Simulation summary

Calculations on the scandium aluminum oxide ScAlO<sub>3</sub> (space group Cm) (in the ScGaO<sub>3</sub> lattice) with PBE (remark: doubtful) yield a harmonic average of the effective mass of holes over crystal directions of 2.109 m_0.